{"formula": "Pd6Ag3AuSn2", "sg": "Cm", "xc": "r2SCAN", "volume [Å^3/atom]": 16.5}
{"formula": "Al₂B₃N₅", "sg": "I4̄m2", "case": "under 2 GPa", "xc": "r2SCAN+D4", "volume [Å^3/atom]": 7.5}
{"formula": "GaBNP", "sg": "P3m1", "xc": "r2SCAN+D3(BJ)", "volume [Å^3/atom]": 11.8}
{"formula": "MgV₂Ga₄", "sg": "I4/mmm", "xc": "HSE06", "volume [Å^3/atom]": 15.4}